DFT results

Within HSE06, ordered CsPbICl1.5Br0.5 (space group #38) is found to have a longest Br bond length in the first coordination shell of 3.031 Å.
Within r²SCAN, RbCdClBr2 (space group P21/m) (+1.5% biaxial strain in the (001) plane) is found to have a longest Br bond length in the first coordination shell of 2.958 Å and a strain along the (001) plane normal of -1.336 %.
Within r2SCAN+rVV10, TlCdFBr2 (space group P21/m) (-0.5% biaxial strain in the (001) plane) is found to have a longest Br bond length in the first coordination shell of 2.858 Å and a strain along the (001) plane normal of 0.735 %.
Within r²SCAN, Br4Cl2Rb2Zr (space group #12) ([010] axis strained uniaxially by +1%) is found to have a longest Br bond length in the first coordination shell of 2.648 Å and a ⟨ε⊥⟩ of -0.226 %.